formula	symmetry	method	minimum first-shell distance around O [Å]	maximum distance from O to its first-shell neighbors [Å]
Cd1 Mg3 O6 Zn2	Cm	GGA-PBE	1.962	2.215